CrSi2-type Sn2Hf(0001) surface, 7.7 Å thick film | PET-OMAD-S (machine-learned potential) | surface energy 1.24 J m⁻²
TiHfN2(010) surface (space group C2/m, #12), 9.3 Å thick film | PET-OMAD-S (machine-learned potential) | surface energy 2.80 J m⁻²